Co3Al3Si4 (Im-3m) by r²SCAN -> average Co vibrational frequency ωav 257 cm^-1, average Al vibrational frequency ωav 256 cm^-1, average Si vibrational frequency ωav 293 cm^-1
Mn3OF5 (C2/m, no. 12) by r2SCAN+U -> RMS atomic displacement (Mn, a axis, 298 K) 0.083 Å, root-mean-square displacement of manganese atoms along b at 298 K 0.094 Å, square root of the c-axis mean-square displacement (MSD) of Mn at 298 K 0.086 Å, RMS atomic displacement (O, a axis, 298 K) 0.082 Å, root-mean-square displacement of oxygen atoms along b at 298 K 0.125 Å, square root of the c-axis mean-square displacement (MSD) of O at 298 K 0.081 Å
BaMgSe2 (Cmcm, no. 63), hole transport by r2SCAN + spin-orbit coupling -> Seebeck coefficient (1e+18 cm⁻³ doping, 900 K) 690 μV K⁻¹, Seebeck coefficient (1e+19 cm⁻³ doping, 900 K) 492 μV K⁻¹, Seebeck coefficient (1e+20 cm⁻³ doping, 900 K) 299 μV K⁻¹, Seebeck coefficient (1e+21 cm⁻³ doping, 900 K) 132 μV K⁻¹
SrMg5Sb4 (P-3m1, no. 164) by r2SCAN+rVV10 -> rms atomic displacement of strontium per Cartesian direction at 298 K 0.106 Å, rms atomic displacement of magnesium per Cartesian direction at 298 K 0.126 Å, rms atomic displacement of antimony per Cartesian direction at 298 K 0.102 Å
Ba5SrO6 (C2/m), holes by HSE06 + spin-orbit coupling -> Seebeck coefficient (1e+18 cm⁻³ doping, 300 K) 667 μV K⁻¹, Seebeck coefficient (1e+19 cm⁻³ doping, 300 K) 470 μV K⁻¹, Seebeck coefficient (1e+20 cm⁻³ doping, 300 K) 283 μV K⁻¹, Seebeck coefficient (1e+21 cm⁻³ doping, 300 K) 130 μV K⁻¹
Ba3Ge6O9N4 (P3, no. 143) by r²SCAN -> powder d_eff 0.65 pm/V, largest second-harmonic generation d coefficient for all-parallel polarisations 0.90 pm/V, Miller coefficient 0.044 pm/V
Na3As-type Li3P by HSE06 + spin-orbit coupling -> undoped thermopower at 900 K with ∇T along a -225 μV K⁻¹, c-axis Seebeck coefficient αc (undoped, T = 900 K) -668 μV K⁻¹
ordered Mg0.25Cd0.25Zn0.5O (I-42m, no. 121), at 300 K by r²SCAN -> cubic force at classical thermal amplitudes (% of harmonic) 22, four-phonon percentage of the total scattering rate of heat-carrying phonons 9, off-diagonal contribution to lattice thermal conductivity in percent 1
In2MoO6 (P42/mnm, no. 136) by r2SCAN + spin-orbit coupling (remark: The undoped crystal's own electrons and holes change the coefficient by 10 μV/K or more up to 10¹⁸ per cm³ at 900 K, and the second set's often at heavier doping and lower temperature too. Those values hang on the gap, and on giving electrons and holes the same relaxation time. r2SCAN usually makes a gap too narrow. HSE06 gives these bands a gap of 2.32 eV) -> undoped Seebeck coefficient at 900 K -480 μV K⁻¹
KBe2(BO3)F2 (R-3c, no. 167), conduction electrons by r2SCAN + spin-orbit coupling -> maximum PF/τ at 600 K with a Seebeck coefficient of at least 100 μV/K in magnitude 9.6 ×10¹⁰ W/(m K² s)
ordered Sr0.75Ca0.25Te (Cmmm, no. 65), at 600 K by r2SCAN+rVV10 -> lattice thermal conductivity (κl) along [100] 3.4 W/m·K, lattice thermal conductivity along [010] 3.1 W/m·K, phonon thermal conductivity parallel to c 3.6 W/m·K
SrMn(PO4)2 (C2/m, no. 12) by r2SCAN+U (remark: without LO-TO splitting) -> maximum zone-center phonon frequency (no LO-TO splitting) 1184 cm^-1
InSiTe3 (C2/m, no. 12) by HSE06 + spin-orbit coupling -> intrinsic Seebeck coefficient at 600 K with DOS scattering 372 μV K⁻¹, intrinsic Seebeck coefficient at 900 K with DOS scattering 108 μV K⁻¹
chalcopyrite In0.5Ga0.5Sb by r2SCAN+rVV10 -> centroid of the phonon DOS 132 cm^-1, Debye temperature from the mean phonon frequency 253 K, largest gap in the phonon spectrum 18 cm^-1, ZPE 24.6 meV atom⁻¹, constant-volume specific heat (Cv, 298 K) 0.224 J g⁻¹ K⁻¹
Mg2SiO4 (P-3m1, no. 164), at 300 K by r²SCAN -> lattice thermal conductivity (kL) 9.2 W/m·K, lattice thermal conductivity without isotope scattering 9.5 W/m·K, lattice thermal conductivity of a polycrystal with 100 nm grains 7.1 W/m·K, lattice thermal diffusivity αL 3.5 mm²/s, volumetric heat capacity at constant volume 2.66 MJ/(m³ K), heat-capacity-weighted anharmonic linewidth (% of frequency) 1.3 [observed: Mg2SiO4 (forsterite, Pnma): thermal conductivity 3.35 W/(m K) (298 K, substrate ceramic)]
YBiO3 (R3c, no. 161) by r²SCAN -> combined compliance S11 + S12 (0 K) 6.10 1/TPa, elastic compliance constant s13 at T = 0 K -1.39 1/TPa, elastic compliance constant s33 at T = 0 K 14.6 1/TPa